Computed values

gaseous Me2C=CH2, name: isobutene; binary-encounter-Bethe (BEB) theory on G0W0 levels//ωB97X-D3(BJ) (remark: not checked against measurements); electron-impact TICS at 10 eV 0.0689 Å²; electron-impact TICS at 12 eV 0.386 Å²; electron-impact TICS at 15 eV 1.32 Å²; electron-impact TICS at 20 eV 3.85 Å²; electron-impact TICS at 30 eV 7.59 Å²; electron-impact TICS at 50 eV 10.6 Å²
monoclinic ZrO₂ (P2₁/c), substitutional Sc impurity at the Zr site neighboring a substitutional Ta impurity at the Zr site (Sc(Zr)–Ta(Zr)), ground-state configuration in each charge state; DD-r2SCAN (remark: not checked against measurements); lowest eigenvalue of the elastic dipole tensor in charge state 0 (positive for lattice expansion) -8.7 eV; intermediate eigenvalue of the elastic dipole tensor in charge state 0 (positive for lattice expansion) -6.1 eV; largest eigenvalue of the defect force-dipole tensor at charge 0 (positive when the defect expands the lattice) -4.4 eV
Ga vacancy (V_Ga) near the heterojunction of pseudomorphic Al₀.₂₅Ga₀.₇₅N with GaN(0001), 1.6 Å deep in GaN from interface 2, the N-polar (000-1) face of GaN in contact with Al₀.₂₅Ga₀.₇₅N, 4-fold N coordinated; TASK (remark: one site in one model; the defect moves or rebonds away from this site; the same calculation in HSE06 missed its lab check); defect transition level (+3/0) above E_V of GaN 0.13 eV
a free-standing (010) film of 6 cation layers cut from antipolar orthorhombic (Pbca) HfO2, indexed on a 10.0 × 5.2 × 5.0 Å cell, with 2 HF taken up on each face per 50 Å² cell; r2SCAN+rVV10 (remark: not checked against measurements; the bare film is only metastable; sensitive to the arrangement of H); ionization potential change ΔI compared with the bare slab (bulk valence band top to vacuum level, both faces averaged) -1.43 eV
adsorbate-free Al (111) facet, reacted F2 (split into 2 × F (on Al)), coverage 0.91 × 10¹⁴ cm⁻²; r2SCAN on r2SCAN+rVV10 geometries (remark: other products may be lower); work function with the adsorbate present 4.93 eV
β-Ga2O3 (C2/m), Pt on Ga's site, charge 0, spin 1/2, on the Ga site with 6 O at a mean 2.00 Å, about C1 symmetry, nucleus: Ga with 6 O at 1.93 to 2.13 Å, 3.13 Å from the atom with the most spin; DD-PBE0 on HSE06 geometries; nuclear quadrupole coupling constant (NQCC) of gallium-69 16.4 MHz; site spin magnetisation (Voronoi-cell integration) -0.001 electrons
clean In-adatom InN(0001)-(2×2) surface, neutral P atom on N's site, periodic surface cell, 1.30 nm²; RPBE//r2SCAN+rVV10 (remark: r2SCAN+rVV10 missed its lab check; its electronic state is in doubt); segregation energy from the sixth atomic layer to the second atomic layer, negative if favourable -0.62 eV
GaN(0001) with 75% of the surface Ga atoms terminated by OH and 25% by H₂O, after adsorption of 1.0 HF/nm², 1.05 nm^2 surface supercell; rev-vdW-DF2//r2SCAN+rVV10 (remark: a rebuilt layer, which a real surface needn't reach; the polar slab has an unscreened field; the starting surface has a lower form); shift of the vacuum level from the unmodified surface, relative to the potential deep in the slab 0.50 eV
aqueous-phase Si–Br bond breaking induced by the HF₂⁻ ion in Si(SiH₃)₃–Br (model cluster for halogen-etched silicon), 6 extra explicit H2O, [etchant] = 1 M, associative pathway; ωB97M-V/C-PCM//B3LYP-D4 (remark: this method missed its lab check); maximum Gibbs energy rise from the reactants or any minimum to a later transition state at 25 °C 24.4 kJ mol⁻¹; log10(k_Eyring/s⁻¹) per bond at 25 °C with 1 mol/L etchant 8.5
Mo₃Si (Pm-3n), vacancy-mediated migration of Co, Mo-site substitutional–vacancy pair, vacancy also on the Mo site; r2SCAN meta-GGA (remark: this method missed its lab check; an upper bound); diffusion activation energy at constant vacancy concentration 1.99 eV
NbAl₃ (I4/mmm), P interstitial (Pᵢ), energetically preferred site, P surrounded by 5 Al and 3 Nb, off-site Al host atoms, with respect to the isolated P2 molecule; r2SCAN meta-GGA (remark: not checked against measurements); solution energy E_sol excluding zero-point energy 3.19 eV; E_sol (with ZPE) 3.24 eV
the reaction Al(acac)* → Al* + acac* on Al-terminated NiAl(100), acac: acetylacetonate; RPBE//rev-vdW-DF2 (remark: DFT didn't follow the whole path); E_a from the adsorbed reactant 0.38 eV
beta-Si₃N₄ (10-10) (clean surface), C atom (in C6H6N; bonded to H and 2 C; one of 4 alike) of reacted aniline (split into C6H6N (on Si) and H (on N)), coverage 0.76 × 10¹⁴ cm⁻²; r2SCAN ΔSCF on r2SCAN+rVV10 geometries (remark: not checked against measurements; other products may be lower); initial-state part of the C 1s shift (relative to C bonded to H and 2 C in gaseous aniline, a weighted mean over 5 such atoms) 2.26 eV
Si(110) surface with all other sites capped by H, band of the Si-H stretch of SiH bonded to Ge and two Si (one mode per cell) beside the reacting site before the step SiH4(g) → SiH3* + H* (at two bonded surface atoms (bare Ge and bare Ge)), supercell cross-section 1.3 nm²; DFT (PBEsol); harmonic frequency 2061 cm-1
fluorinated anatase TiO2(101), with 10.3 F per nm², reaction TiH2* + F* + H2(g) → TiH3* + HF(g) at a top Ti atom (originally bonded to 4 O and 2 F), 1.16 nm² cell; ωB97M-V//r2SCAN+rVV10 (remark: not checked against measurements; a state may be metastable); ligand uptake energy (negative = exothermic) 2.95 eV
the reaction Al(CH2CHCH2)(C2H5)2* → Al(C2H5)2* + CH2CHCH2* on Al-terminated Ni2Al3(10-11); harmonic transition-state theory on rev-vdW-DF2 (remark: this method missed its lab check on barriers); decadic logarithm of the forward rate coefficient in s⁻¹ at 200 °C 12.5; decadic logarithm of the forward rate coefficient in s⁻¹ at 300 °C 12.5; decadic logarithm of the forward rate coefficient in s⁻¹ at 400 °C 12.6; 300 °C reverse rate constant per site at unit coverages, log10(k/s⁻¹) 8.5; log10 of the reactive sticking probability at 300 °C 0.0
reaction H₂O* + I* → HI* + OH* on the W(110) surface; non-spin-polarized r2SCAN+rVV10//rev-vdW-DF2 (remark: the same calculation in rev-vdW-DF2 missed its lab check; these minima needn't be the lowest); E_a (forward, from the last local minimum before the TS) 1.067 eV; intrinsic reverse barrier from the local minimum adjoining the transition state on the product side 0.018 eV
a-In–Ga–Zn–O with cation ratio In:Ga:Zn = 3:1:1, O atom (bonded to 2 In, 1 Ga and 1 Zn; 3.47 Å from the defect) at an O vacancy holding two H (charge +2; as one H on metal and a hydroxyl; the missing O was bonded to 4 In; nearest metals In at 2.1 Å, In at 2.5 Å, In at 2.6 Å, In at 3.1 Å and In at 3.7 Å); LAK on r2SCAN geometries (remark: such values missed their lab check; a learned potential made the glass); electric quadrupole coupling constant C_Q of the O-17 nucleus 2.27 MHz
a-In–Ga–Zn–O with cation ratio In:Ga:Zn = 2:1:3, O atom (bonded to 1 In, 1 Ga and 2 Zn; 2.86 Å from the defect) at an O vacancy holding one H (charge -1; as H on metal; the missing O was bonded to 1 In, 1 Ga and 1 Zn; nearest metals Zn at 1.7 Å, Ga at 1.7 Å, In at 2.3 Å, In at 2.8 Å and Zn at 3.2 Å); HSE06 on r2SCAN geometries (remark: such values missed their lab check; a learned potential made the glass; it may ionize in a larger cell; metals trap two of the electrons, and in HSE06 such forms are almost never as stable as charge +1; the sign means little, as η is near 1); electric quadrupole coupling constant C_Q of the O-17 nucleus 1.67 MHz
substitutional boron on an titanium site in a-TiB₂, averaged over the different sites; PBEsol on r2SCAN geometries (remark: not checked against measurements; a learned potential made the glass; some hops don't start from their lowest state; some hops end in hardly any well; sites were chosen for an easy hop of the host's atom); activation barrier for a jump into an adjacent vacant Ti site 0.72 eV
reaction MoCl₄(gas) + 4 SiH₃N(CH₃)₂(gas) ⟶ MoSi₂(solid) + 4 CH₃NCH₂(gas) + 2 SiCl₂(gas) + 8 H₂(gas); rev-vdW-DF2 (remark: this method missed its lab check, putting depositions too far uphill); ΔE_el for the reaction 4.20 eV; Gibbs free energy of reaction at 200 °C and 1 bar partial pressure of each gas -2.11 eV; Gibbs free energy of reaction at 300 °C and 1 bar partial pressure of each gas -3.21 eV; Gibbs free energy of reaction at 400 °C and 1 bar partial pressure of each gas -4.33 eV
HfZrO₄ (Pc), substitutional La impurity at the Zr site neighboring a substitutional W impurity at the Hf site (La(Zr)–W(Hf)), polar orthorhombic phase, alternating Hf/Zr (001) layers, charge state -2, S = 3/2, approximately C1 symmetry; DD-PBE0 on HSE06 geometries; sum of Hf atomic spin populations 0.05 electrons; sum of La atomic spin populations 0.01 electrons; sum of O atomic spin populations 0.68 electrons; sum of W atomic spin populations 2.12 electrons; sum of Zr atomic spin populations 0.14 electrons
4H-SiC (P63mc), Si on C's site next to interstitial O, on the hexagonal site of C, net spin 1 μB at charge -1 and 0 μB at charge -2; HSE06 hybrid DFT (remark: one charge is never the lowest (negative U)); ΔQ (-1/-2) 1.94 amu^½ Å; maximum atomic displacement between charge states -1 and -2 0.25 Å
zircon-type HfSiO₄, substitutional Ti impurity at the Hf site (Ti(Hf)), M_tot = 0 μ_B at q = 0, M_tot = 1 μ_B at q = -1; HSE06 hybrid DFT (remark: such values missed their lab check); PL band width W(0 K) for electron capture by the 0 state 0.59 eV; luminescence band width at 0 K for capture of a hole by the defect with charge -1 0.57 eV
a-In–Ga–Zn–O with cation ratio In:Ga:Zn = 1:4:1, O atom (bonded to 1 In, 1 Ga and 1 Zn; 2.74 Å from the defect) at interstitial H (charge -1; as H on metal; nearest metals Zn at 1.7 Å, Zn at 1.7 Å, Ga at 2.6 Å, Ga at 3.1 Å and In at 3.3 Å); HSE06 on r2SCAN geometries (remark: such values missed their lab check; a learned potential made the glass; usually not the lowest form at this charge); electric quadrupole coupling constant C_Q of the O-17 nucleus 5.53 MHz
bare Ir(111), band of the symmetric Mo-F stretch of F bonded to Mo (one mode per cell) at the reacting site after the step MoF6 → MoF5* + F*, 1.0 nm² cell; DFT (PBEsol) (remark: the product may have lower forms); bond length averaged over the stretching bonds 1.837 Å
B1 MgO, substitutional Na impurity at the Mg site neighboring a missing Mg atom (Na(Mg)–v(Mg)), charge state -1, spin S = 1, roughly C2v local symmetry; PBEsol on HSE06 geometries; sum of Mg atomic spin populations -0.01 electrons; sum of Na atomic spin populations 0.00 electrons; sum of O atomic spin populations 2.02 electrons
SiO₂(101) (α-cristobalite, 4.9 single silanols/nm²), reaction O-SiH2(NHtBu)* + NH3 → O-SiH(NH2)(NHtBu)* + H2 (co-reactant's ligand exchange; following O-H* + SiH2(NHtBu)2 → O-SiH2(NHtBu)* + tBuNH2; the grafted Si is bonded to one O of the surface), slab area 1.63 nm² per cell; HSE06-D3(BJ)//r2SCAN+rVV10 with a CCSD(T) cluster correction (remark: r2SCAN+rVV10 missed its lab check on barriers; a higher saddle may lie on the way); forward barrier from the adsorbed state 1.80 eV; TS energy relative to isolated reactants 1.11 eV
CH₃CH₂OH* → CH₂CH₂OH* + H* on Mo(110) already carrying 1.8 × 10¹⁴ CH₂CHCHCH₂/cm², cell cross-section 1.12 nm^2; r2SCAN+rVV10//rev-vdW-DF2 (remark: not checked against measurements; the layer has a lower arrangement that the search missed); reaction energy with each species adsorbed separately -0.76 eV
gas-phase ion-pair formation e⁻ + Zr(vinyl)(NMe2)3 → Zr(vinyl)(NMe2)2⁺ + NMe2⁻ + e⁻; PBE0-D3(BJ)//ωB97X-D3(BJ) (remark: not checked against measurements); thermochemical reaction threshold ΔE(0 K) 8.56 eV
Ni2Si (Pnma), Br migration by the interstitial mechanism, at rest Br takes a site of Si and pushes that atom out; PBEsol on rescaled r2SCAN geometries (remark: not checked against measurements; the whole cell distorts with the interstitial, so it may depend much on the cell's size; the small cell strains the interstitial, raising its energy; the small cell strains the saddle, raising its energy; the whole cell distorts at a saddle, so it may depend much on the cell's size; an unconverged hop may be higher; a lower path may have been missed); migration energy for three-dimensional diffusion excluding zero-point energy 0.89 eV; 3D diffusion barrier with r2SCAN zero-point correction 0.88 eV
CH₃C(CH₂)NCCH₃(ads) → CH₃CNC(CH₂)CH₂(ads) + H(ads) on CoSi₂(110) with mixed Co/Si termination; harmonic transition-state theory on r2SCAN+rVV10//rev-vdW-DF2 (remark: the same calculation in rev-vdW-DF2 missed its lab check on barriers; the surface itself rearranges); decadic logarithm of the forward rate coefficient in s⁻¹ at 200 °C 9.8; decadic logarithm of the forward rate coefficient in s⁻¹ at 300 °C 10.4; decadic logarithm of the forward rate coefficient in s⁻¹ at 400 °C 10.8; 300 °C reverse rate constant per site at unit coverages, log10(k/s⁻¹) 8.9